Computed values

Calculations on α-thorium(IV) silicate(110) surface (12.6 Å film) with DFT (LDA) yield an electron affinity of 3.15 eV.
Calculations on calcium dicarbide-II(010) surface (8.2 Å film) with DFT-PBE yield an electron affinity of 3.20 eV.
Calculations on trigonal In3GaN3As(11-20) surface (P3m1) (3.6 Å film) with r2SCAN+rVV10 yield an electron affinity of 3.94 eV.
With DFT (LDA), we obtain for monoclinic ditantalum pentoxide(001) surface (C2/m) (3.4 Å film) an electron affinity of 4.69 eV. In the lab, Ta2O5 (phase not stated) shows an electron affinity of 3.2 eV.
Calculations on monoclinic InScO3(100) surface (C2/m) (11.5 Å film) with DFT-HSE06 yield an electron affinity of 3.58 eV.
With DFT-PBEsol, we obtain for monoclinic In3GaP2As2(010) surface (Cm) (10.4 Å film) an electron affinity of 4.18 eV.
With DFT-PBEsol, we obtain for the (010) surface of SnSiO4 (Cmmm) (12.9 Å film) an electron affinity of 5.82 eV.
Calculations on a freestanding sheet of monoclinic Bi2InSbS6 (Cm) (1 layer) with PBE+D3(BJ) (remark: doubtful) yield an electron affinity of 5.02 eV.
Calculations on tetragonal Zn5SeTe4(100) surface (I-4) (14.2 Å film) with DFT-PBEsol yield an electron affinity of 4.04 eV.
With DFT-HSE06, we obtain for Ruddlesden–Popper caesium tetrachlorocadmate(100) surface (I4/mmm) (8.1 Å film) an electron affinity of 2.38 eV.
With WC, we obtain for rhombohedral LiYNCl(11-20) surface (R3m) (7.0 Å film) an electron affinity of 1.66 eV.
Calculations on trigonal Li2FCl(11-20) surface (P3m1) (14.2 Å film) with DFT-PBE yield an electron affinity of 1.91 eV.
With DFT-r2SCAN, we obtain for a freestanding sheet of Al3BN4 an electron affinity of 2.06 eV.
With LDA+SOC, we obtain for a (110)-oriented film of mercury(II) selenide (about 9 Å thick, with Te for the outermost Se) an electron affinity of 4.54 eV.
With HSE06@PBE, we obtain for a freestanding sheet of orthorhombic germanium(II) telluride (Ibam) (1 layer) an electron affinity of 4.40 eV. Experimentally, GeTe (R3m) has an electron affinity of 4.2 eV (2e+20 carriers per cm³, from Al-Al2O3-GeTe junction, tunnelling).
With DFT (LDA), we obtain for rhombohedral scandium orthoaluminate(11-20) surface (R3c) (10.1 Å film) an electron affinity of 3.04 eV.